densified amorphous SiO2, one NH3 molecule, at one cell's bottleneck, in a ring of 10 Si and 10 O atoms, centred 1.52 Å from the nearest atom of the undisturbed glass, closest contact H to O 1.79 Å, at the transition state by r2SCAN+rVV10 (remark: the glass is a bond-switching model; one of the path's saddles is unconfirmed, so the barrier may be too low; a lower path may be missing) -> harmonic wavenumber of the guest with the glass held still (7th highest mode) 870 cm-1, harmonic wavenumber of the guest with the glass held still (8th highest mode) 800 cm-1, harmonic wavenumber of the guest with the glass held still (9th highest mode) 640 cm-1, harmonic wavenumber of the guest with the glass held still (10th highest mode) 360 cm-1, harmonic wavenumber of the guest with the glass held still (11th highest mode) 210 cm-1